compound & symmetry & method & volume [Å³/atom] \\
\hline
VNiGeSi & Pm & DFT (PBE) & 14.1 \\